Simulation summary

Compound, System, Method, Remark, pre-reactive complex energy relative to the separated reactants (free molecule and empty glass) [eV]
hydrogenated amorphous silicon carbonitride (SiCN:H) with 39% H (modelled as Si36N22C28H54), "reaction Si-CH3 + CH3OH → Si-OCH3 + CH4 of one molecule with one Si-CH3 bond, at one 1.87 Å bond picked for a low transition state, with the attacked Si bonded to 2 N and 2 C, and the leaving C to 3 H and 1 Si at angles of 109°, 110° and 114° to the bond", r2SCAN on r2SCAN+rVV10 geometries, not checked against measurements; the glass is a bond-switching model, -0.04